Calculated properties

Cd in place of Ga or In at the interface of In0.5Ga0.5P on GaAs(001) (0.78×10¹⁴ per cm²) was studied in r2SCAN, where its ΔE_seg (GaAs bulk → interface) equals -0.10 eV and its ΔE_seg (In0.5Ga0.5P bulk → interface) equals -0.13 eV.

Within r2SCAN, crystalline Ti3HfN4 on amorphous HfSiO4 with 7 O/nm² between them (remark: a learned potential made the glass; this method failed its lab check) is found to have an EWF of 5.656 eV.

Within r²SCAN+rVV10, a film of NaCl-type NdSb(100) on cubic ScAl3(100) is found to have a work of separation of 1.41 J/m², a shortest film–substrate distance of 2.84 Å and a work function of NdSb minus that of ScAl3 of -0.44 eV.

Within r2SCAN, LaIr5/AlSb(001) is found to have an interfacial energy of -0.71 J/m².